We ran MACE-MPA-0+D3(BJ) (machine-learned potential) on a neutral copper vacancy defect in SrCu₂Se₂ (space group P3̄m1, #164) (45-atom simulation cell, with respect to the elemental phases) and found that its formation energy is -0.17 eV. When a neutral oxygen vacancy defect (site 1 of 4) in MgZn₇O₈ (space group C2/m, #12) (48-atom simulation cell, with respect to the elemental phases) is calculated with SevenNet-l3i5 (machine-learned potential), the formation energy is 4.56 eV. When neutral zirconium on the niobium site in HfZrNb₂S₈ (space group C2/m, #12) (24-atom simulation cell, with respect to the elemental phases) is calculated with MACE-MPA-0 (machine-learned potential) (remark: doubtful: it includes the strain energy of another functional's geometry), the formation energy is -1.76 eV. When neutral vanadium on the silicon site (next to 2 Hf, 2 Si and 4 Ti) in HfTi₂VSi₈ (space group P1, #1) (36-atom simulation cell, with respect to the elemental phases) is calculated with r2SCAN, the formation energy is 0.89 eV. We ran r²SCAN+rVV10 on neutral carbon in an interstitial position in MgNi (space group P6₃/mmc, #194) (Ni-rich environment, 36 atoms per supercell) and found that its formation energy is 0.74 eV. We ran revTPSS on a neutral Rh-on-Pt antisite in Fe4RhPt (space group F-43m) (24-atom cell, from the pure elements) (remark: doubtful: it includes the strain energy of another functional's geometry) and found that its formation energy is 0.68 eV. When a neutral Nb vacancy (3-fold site) in TaNbC2 (space group P31m) (36-atom cell, from the pure elements) is calculated with HSE06 (remark: doubtful: it includes the strain energy of another functional's geometry), the formation energy is 2.67 eV. When a neutral H interstitial in Zr2N (space group P-3m1) (27-atom cell, N-rich) is calculated with r²SCAN+SOC (remark: doubtful: it includes the strain energy of another functional's geometry), the formation energy is -1.25 eV.